crystal	case	method	remark	result
aqueous-phase Si–Cl cleavage through HF attack on a Si(SiH3)3–Cl cluster representing silicon after halogen etching	1 further explicit water, etchant at 1 mol/L, associative path	ωB97M-V/SMD//B3LYP-D4	this method missed its lab check; no saddle was found, so a constrained structure stands in for it	electronic energy of TS2 (Si-Cl bond cleavage) relative to the separated reactants -16.2 kJ/mol
Ge–Ge bond scission in GeH(GeH3)(OH)-GeH3 (Ge cluster model) by aqueous OH⁻ in the presence of N(CH3)4⁺	3 extra explicit H2O, [preassociated etchant] = 1 M, associative mechanism	ωB97M-V/SMD//B3LYP-D4	this method missed its lab check; the vibrations don't confirm a saddle	electronic energy of TS2 (Ge–Ge bond cleavage) relative to separated reactants -6.0 kJ/mol
aqueous-phase scission of the Si-O linkage by F⁻ in the Si(CH3)F2-OSiH3 cluster representing a low-κ organosilicate dielectric	plus 3 explicit H2O, etchant conc. 1 M, proceeding associatively	ωB97M-V/SMD//B3LYP-D4	this method missed its lab check; no saddle was found, so a constrained structure stands in for it	electronic energy of TS2 (Si-O bond cleavage) relative to the separated reactants 12.1 kJ/mol
SiH(GeH3)(OH)-H + HO2⁻ reaction (Si-H oxidation in water, cluster model of SiGe)	3 extra explicit H2O, [etchant] = 1 M, multistep oxidation pathway	ωB97M-V/SMD//B3LYP-D4	this method missed its lab check; probably too high, as this functional overestimates saddles with a long O-O bond	E_el(TS2) − E_el(separated reactants) for H-O bond formation, Si-H and O-O bond cleavage and H transfer -5.5 kJ/mol
the aqueous cleavage of the In-O bond of In(OH)F(H2O)-OIn(OH)2(H2O) (a cluster model of In2O3) by HF with H3O⁺	3 further explicit waters, etchant at 1 mol/L, its parts already together, a path on which the metal first binds the new group	ωB97M-V/SMD//B3LYP-D4	this method missed its lab check; a structure keeps a stray imaginary mode; includes the metal's uptake of water; the metal may hold too few waters; forms with a further bridge, which can be much lower, were left out	electronic energy of the second transition state relative to the separated reactants (In-O forms and In-O breaks) -176.9 kJ/mol